{"formula": "CeMnO(AsO4)", "sg": "C2/c", "xc": "r2SCAN+U", "V/N [Å^3/atom]": 17.0}
{"formula": "Ca2Ni2Ge2N", "sg": "C2/m", "xc": "r²SCAN", "R(450 nm) [%]": 42, "R(550 nm) [%]": 47, "R(633 nm) [%]": 49, "R(650 nm) [%]": 50}
{"formula": "Cu2Mn2O7", "sg": "C2/c", "xc": "HSE", "theoretical min. direct gap [eV]": 2.52}
{"formula": "Al2SiTe6", "sg": "C2/c", "xc": "r2SCAN+rVV10", "average Bader volume of Al [Å^3]": 8.9, "average Bader volume of Si [Å^3]": 16.4, "average Bader volume of Te [Å^3]": 45.3}
{"formula": "TmH2Br", "sg": "R-3m", "xc": "r2SCAN+rVV10", "closest Tm–H contact distance [Å]": 2.12, "closest Tm–Br contact distance [Å]": 2.85}
{"formula": "PtCuZnAl", "sg": "F-43m", "xc": "r²SCAN", "average Bader volume of Pt [Å^3]": 24.1, "average Bader volume of Cu [Å^3]": 13.2, "average Bader volume of Zn [Å^3]": 10.9, "average Bader volume of Al [Å^3]": 6.1}
{"formula": "Ni2Ta9S6", "sg": "P-62m", "xc": "r²SCAN", "unscreened plasma energy of the conduction electrons [eV]": 1.41, "unscreened plasma energy (minimum over polarisation directions) [eV]": 0.76, "lowest plasmon excitation energy [eV]": 21.38, "solar-weighted absorptance of an optically thick sample [%]": 50, "daylight transmission at 10 nm thickness [%]": 29, "hyperbolic window width [eV]": 0.00}
{"formula": "NbCo4Cu", "sg": "F-43m", "xc": "r2SCAN + spin-orbit coupling", "Nb orbital moment for magnetization along the a axis [Bohr magnetons]": -0.016, "Co orbital moment for magnetization along the a axis [Bohr magnetons]": 0.072, "Cu orbital moment for magnetization along the a axis [Bohr magnetons]": 0.005}